Simulation summary

| formula | space group | system | theory | remark | result |
|---|---|---|---|---|---|
| TaN (10-10) surface | P63/mmc, no. 194 | 10.2 Å film | r2SCAN+SOC | doubtful: it includes the strain energy of another functional's geometry | surface energy σ 2.39 J/m² |
| Sn2GeSiO8 | Pm, no. 6 | - | HSE06@PBE | - | calculated widest band gap in the vicinity of the Fermi level 3.353 eV; calculated HOMO-LUMO energy gap ΔE_HL 3.353 eV |
| B2 AlRu (110) surface | Pm-3m, no. 221 | 8.5 Å film | PBE | - | surface energy σ 2.22 J/m² |
| BiAgCs2I6 double perovskite | - | - | PET-OMAD-S (machine-learned potential) | - | V/N 42.5 Å³/atom |